First-principles data

Task: estimate the DFT (r2SCAN) result for Ga4AlP3As2 (R3m, no. 160).
Answer: calculated band-gap energy 1.66 eV